First-principles data

With GGA-PBEsol, we obtain for the (010) surface of TaMo (Cmmm) (13.8 Å film) a surface energy of 2.80 J/m².

Calculations on a monoclinic Ca5Ba(100) slab (C2/m, monoclinic) (d_slab = 9.8 Å) with GGA-PBE yield a mean distance to the nearest neighbour of 3.869 Å, a distance between the film's outermost nuclei of 6.944 Å and a shortest distance between two atoms of 3.775 Å.

Calculations on a rhombohedral Mg2AsI(11-20) slab (R3m, rhombohedral) (d_slab = 6.7 Å) with GGA-PBE yield an ionization potential of 4.91 eV.

Calculations on monoclinic ordered W0.5Mo0.5N (Cm, monoclinic) with GGA-PBE yield a formation energy of -0.29 eV per atom.

Calculations on an orthorhombic Zn2CuNi(110) slab (Pmmm, orthorhombic) (d_slab = 6.3 Å) with GGA-PBEsol yield a work function of 4.86 eV.

With GGA-PBE, we obtain for cubic In2MgS4 (Fd-3m, cubic) (remark: doubtful: it includes the strain energy of another functional's geometry) a formation energy of -0.83 eV per atom.

With LDA (VWN), we obtain for lithium-site lead in hexagonal LiRbO (P6_3/mmc, hexagonal) (sublattice concentration 1/8) (remark: doubtful: the moment doesn't fit the electron count, so bands are partly filled on this k-mesh) a net spin moment of the cell of 0.875 μB and a largest spin moment on one atom of 0.141 μB.

Calculations on P substituting for S (site 2 of 2) in 4H-ZnS (P63mc) (1 in 16) with GGA-PBE (remark: doubtful: it includes the strain energy of another functional's geometry) yield a substitution energy of 2.29 eV.

Calculations on wurtzite MgS with HSE06@PBE yield a calculated band gap of 4.48 eV.

Calculations on monoclinic Al3InAsPSb2 (Cm, monoclinic) with HSE06 yield a calculated band gap of 1.48 eV.

Calculations on Sn2AuAg4In5 (Cm) with r²SCAN yield a volume of 22.4 Å³ per atom.

Calculations on a trigonal ordered Sn0.5Ge0.5(11-20) slab (P3m1, trigonal) (H-capped slab of thickness 4.3 Å) with GGA-PBEsol yield a distance between the film's outermost nuclei other than H of 2.380 Å and a shortest distance between two atoms other than H of 2.434 Å.

With MACE-MPA-0 (machine-learned potential), we obtain for a WC-type CrC(11-20) slab (d_slab = 5.3 Å) a surface energy of 2.97 J/m².

Calculations on rhombohedral NbLiO3 (R3c, rhombohedral) with GGA-PBE yield a bulk modulus of 101 GPa. As measured, it has a bulk modulus of 112 GPa.

With HSE06@PBE, we obtain for a trigonal AlGaInN3(11-20) slab (P3m1, trigonal) (d_slab = 4.9 Å) a calculated smallest direct gap of 1.915 eV.

With HSE06, we obtain for the (11-20) surface of InGaAlSb3 (P3m1) (4.4 Å film) an electron affinity of 3.55 eV.

With rev-vdW-DF2, we obtain for a neutral silicon vacancy (site 1 of 2) in monoclinic SiO2 (C2, monoclinic) (supercell size: 36 atoms) a net spin moment of the cell of 1.999 μB and a largest spin moment on one atom of 0.549 μB.

Calculations on Pd (Fm-3m) with r²SCAN (remark: doubtful) yield a density of states within about 0.4 eV of the Fermi level of 1.580 states/eV per atom.

Calculations on a (101) film of Bi2O2Te (about 8 Å thick (on the ordered crystal's own axes)) with GGA-PBEsol yield an electron affinity of 3.22 eV.

Calculations on a cubic FeCo2Si(110) slab (Fm-3m, cubic) (d_slab = 3.9 Å) with GGA-PBEsol yield a density of states within about 0.2 eV of the Fermi level of 0.813 states/eV per atom, a spin polarisation near the Fermi level of -27.63 % and a largest spin moment on one atom of 2.846 μB.

With GGA-PBEsol, we obtain for an orthorhombic SnAg3(100) slab (Pmmn, orthorhombic) (d_slab = 7.2 Å) a work function of 4.51 eV.

Calculations on a rutile VO2(100) slab (d_slab = 4.6 Å) with LDA (remark: doubtful: it includes the strain energy of another functional's geometry) yield a surface energy of 1.18 J/m².

Calculations on the (010) surface of Sc5InN6 (Cmmm) (13.7 Å film) with GGA-PBE yield a calculated smallest direct gap of 0.365 eV.

With r²SCAN, we obtain for cubic ordered Si0.5Sn0.5 (F-43m, cubic) a bulk modulus of 64 GPa.